{"compound": "AlN", "space_group": "P63mc", "system": "ordered alloy formed by replacing 1 out of every 6 Al atoms with B, wurtzite, charge-neutral Al5BN6 supercell, space group P31m, uniaxial tension along [0001], other stress components relaxed", "method": "r²SCAN", "remark": "not checked against measurements; earlier instabilities weren't tested", "change in the ideal tensile strength from the pure host's [%]": -34.2}